{"compound": "W2Co2CuAl3", "space_group": "Pmmm", "system": "at 4 GPa", "method": "GGA-PBEsol", "average volume per atom [Å^3/atom]": 12.9}
{"compound": "Ag5CuSn2", "space_group": "Pm", "system": "-1% strain applied along the [010] axis", "method": "GGA-PBEsol", "average volume per atom [Å^3/atom]": 17.5}
{"compound": "Lu2HgS4", "space_group": "Fd-3m", "method": "PET-OMat-S+D3(BJ) (machine-learned potential)", "average volume per atom [Å^3/atom]": 23.9}
{"compound": "NaMoS3", "space_group": "Pm-3m", "method": "MACE-MPA-0 (machine-learned potential)", "average volume per atom [Å^3/atom]": 21.1}